Calculated properties

trigonal ordered LiCl0.25I0.75 (space group #156); PBEsol+D3(BJ); electron band mass 0.38 m_0
rhombohedral Sc2InGaSe6 (space group #146); GLLB-SC; electron band mass 0.49 m_0
4H-SiC, -2.4% biaxial strain in the (0001) plane, other dimensions held; GFN1-xTB (tight binding); electron band mass 0.53 m_0 [lab value: unstrained SiC (4H, P63mc): electron mass = 0.36 m_e (300 K)]
orthorhombic CsO (space group #71); DFT (LDA); electron band mass 0.46 m_0
monoclinic Sc3YB2N6 (space group #8), -3% biaxial strain in the (100) plane, other dimensions held; DFT-PBEsol; electron band mass 1.02 m_0
monoclinic Na4FeO3 (space group #9), +1% uniaxial strain along [001]; DFT-r2SCAN; electron band mass 0.48 m_0
Sr3ZrSn2O9 (space group Cmmm), -1% biaxial strain in the (010) plane; SCAN; electron band mass 0.33 m_0
triclinic In2Ga3AlAs6 (space group #1), +1.2% biaxial strain in the (001) plane; DFT-r2SCAN; electron band mass 0.05 m_0
Ag2PbO2 (space group C2/c), +3% biaxial strain in the (001) plane, other dimensions held; vdW-DF-cx (remark: doubtful: the k-points may have missed a band edge, or a crossing of bands); electron band mass 0.54 m_0
rhombohedral Ga4TeSe2S (space group #160); PBE+D3(BJ); electron band mass 0.12 m_0
hexagonal WS2 (space group #194), +3% shear strain between [11-20] and [0001]; GFN1-xTB (tight binding) (remark: doubtful); electron band mass 0.86 m_0
monoclinic BiSb3Se4Te2 (space group #6), +3% biaxial strain in the (001) plane; TPSS (remark: doubtful: the gap is so narrow that the bands may be inverted); electron band mass 0.12 m_0